First-principles data

tetragonal In$_4$NP$_2$As in P$\bar{4}$m2, #115, ordered Pmm2 structure with 57% unlike-atom pairs by GFN1-xTB (tight binding) (remark: doubtful: a label or description may not fit the structure that was computed) => ΔE relative to the Pmm2 ordered structure (29% unlike pairs) 12.71 meV/atom